Crystal, Symmetry, Case, Method, Remark, Result
clean palladium (111) surface, -, "ordered monolayer of the amine C8H19N (R-NH2 → RNH2*, R = octyl), Γ = 4.36 molecules nm⁻², 2/cell", r2SCAN+rVV10 on rev-vdW-DF2 geometries, not checked against measurements; r2SCAN+rVV10's magnetism here may be an artefact, SAM formation energy per molecule vs the unfunctionalized surface and gas-phase precursor (negative if exothermic) -1.62 eV; work function of the surface without the monolayer 5.34 eV
cubic O3Sc2, No. 206, "H_i-V_Sc, charge 0, C1 symmetry, local vibrational mode: the 3rd highest of 4, mainly a stretch of O-O", DFT-r2SCAN, -, squared amplitude of the normalized mass-weighted eigenvector on one O atom at a distance of 1.50 Å from the defect O 0.50; proportion of the vibrational mode's kinetic energy localised on the oxygen of the defect 0.49; tilt of the defect O atom's oscillation direction away from ⟨110⟩ 8 degrees
bare Ta(110) surface, -, "C atom (bonded to H and 2 C, and to 2 Ta of the surface) of intact adsorbed hexafluoroacetylacetone (enol), coverage 0.81 × 10¹⁴ cm⁻²", RPBE ΔSCF on r2SCAN+rVV10 geometries, not checked against measurements, "core-level C 1s binding-energy shift (relative to C bonded to H and 2 C in gaseous Hhfac, after adding the adsorbate-free surface's work function) -2.45 eV"
the aqueous cleavage of the Si-Si bond of SiH(SiH3)2-SiH3 (a cluster model of silicon) by HF2⁻, -, "4 further explicit waters, etchant at 1 mol/L, associative path", ωB97M-V/SMD//B3LYP-D4, this method missed its lab check, "gas-phase electronic contribution to ΔG‡ at 25 °C 32.2 kJ mol⁻¹; ΔΔG‡_solv (continuum model, 25 °C) 43.1 kJ mol⁻¹; ZPE contribution to ΔG‡ at 25 °C -6.1 kJ mol⁻¹; thermal enthalpy contribution to ΔG‡ at 25 °C 1.8 kJ mol⁻¹; −TΔS‡ at 25 °C 49.6 kJ mol⁻¹"
non-crystalline In-Ga oxide of metal composition In:Ga = 1:2, -, "Ga atom (bonded to 4 O; 3.70 Å from the defect) at an O vacancy (charge 0; the missing O was bonded to 3 Ga; nearest metals Ga at 1.4 Å, Ga at 1.6 Å, Ga at 2.3 Å, In at 3.2 Å and In at 3.7 Å)", LAK on r2SCAN geometries, such values missed their lab check; a learned potential made the glass; includes a lasting rearrangement of the glass, ⁷¹Ga quadrupole coupling constant (C_Q) -16.1 MHz
the gas-phase protolysis TaH3(CH3O)2 + H2 → TaH4(CH3O) + CH3OH, -, -, transition-state theory with Eckart tunneling on CCSD(T)//ωB97X-D3(BJ), "the same calculation in ωB97M-V missed its lab check on rates; its basis overbinds saddles with such heavy atoms, so the barrier is probably too low", log₁₀[k∞(100 °C)/(cm³ molec⁻¹ s⁻¹)] -36.4; log₁₀[k∞(200 °C)/(cm³ molec⁻¹ s⁻¹)] -30.1; log₁₀[k∞(300 °C)/(cm³ molec⁻¹ s⁻¹)] -26.1; log₁₀[k∞(400 °C)/(cm³ molec⁻¹ s⁻¹)] -23.7
non-crystalline In-Ga oxide of metal composition In:Ga = 1:5, -, "O atom (neighbours Ga at 1.85 Å (which has 4 O), Ga at 1.99 Å (5 O), In at 2.25 Å (6 O)), quenched, defect-free, sample ID 4, 1 eV broadening applied, energy calibrant: measured ZnO peak", r2SCAN with a full core hole, not checked against measurements; a learned potential made the glass, oxygen K-edge photoabsorption cross section at peak 1 of 4 0.94 Mb; O K-edge XAS intensity at the top of peak 2 of 4 (as a cross section) 0.70 Mb; peak absorption cross section σ_peak at the oxygen K edge (3rd peak out of 4) 0.81 Mb; peak absorption cross section σ_peak at the oxygen K edge (4th peak out of 4) 0.36 Mb
Re adatom on bare GaN(10-10), -, -, transition-state theory on HSE06//r2SCAN+rVV10 with r2SCAN+rVV10's prefactor, "the same calculation in r2SCAN+rVV10 missed its lab check on barriers; the adatom is metastable, as it's lower once it enters or rearranges the surface; assumes that the spin changes freely along the path", per-path rate constant for hopping in the lowest-barrier direction at 25 °C 140000 s⁻¹; per-path rate constant for hopping in the lowest-barrier direction at 100 °C 5e+06 s⁻¹; per-path rate constant for hopping in the lowest-barrier direction at 250 °C 2.9e+08 s⁻¹; per-path rate constant for hopping in the lowest-barrier direction at 400 °C 2.8e+09 s⁻¹
amorphous phase of In-Ga-Zn-O with 1:3:2 cation stoichiometry, -, "O atom (bonded to 2 Ga and 1 Zn; 3.24 Å from the defect) at interstitial H (charge +1; as a hydroxyl; nearest metals Zn at 2.2 Å, Zn at 2.4 Å, In at 2.6 Å, Zn at 2.6 Å and Ga at 2.9 Å)", DFT-r2SCAN, such values missed their lab check; a learned potential made the glass, ¹⁷O C_Q 5.00 MHz; electric field gradient asymmetry parameter 0.89
the reaction Si3H8* → SiH3SiHSiH3* + H* on Si-terminated C54-TiSi2(111) precovered with 3.7 N(CH3)2 per nm², -, 1.36 nm² cell, harmonic transition-state theory on r2SCAN+rVV10//rev-vdW-DF2, "the same calculation in rev-vdW-DF2 missed its lab check on clean surfaces' barriers; the surface itself rearranges; the layer rearranges into a higher form than its reference, and a lower one may exist", "log10(k_rev/s⁻¹) at 300 °C, per site at unit coverages 8.0"
"hydroxylated anatase-phase TiO2 (001), terminal OH site density 4.7 per nm²", -, "reaction O-H* + Ti(NEt2)4 → O-Ti(NEt2)3* + HNEt2 (first ligand exchange), A = 1.28 nm² per surface cell", r2SCAN+rVV10, -, new Ti-O bond length in the product 1.96 Å
gaseous Mo(EtCp)(CO)2, -, name: dicarbonyl(ethylcyclopentadienyl)molybdenum, G0W0@ωB97X-D3(BJ)//ωB97X-D3(BJ), not checked against measurements, "EB of occupied level 1 (numbered from the HOMO, degenerate levels grouped) 7.0 eV; EB of occupied level 2 (numbered from the HOMO, degenerate levels grouped) 7.3 eV; EB of occupied level 3 (numbered from the HOMO, degenerate levels grouped) 7.6 eV; EB of occupied level 4 (numbered from the HOMO, degenerate levels grouped) 9.4 eV; EB of occupied level 5 (numbered from the HOMO, degenerate levels grouped) 9.6 eV; EB of occupied level 6 (numbered from the HOMO, degenerate levels grouped) 12.6 eV"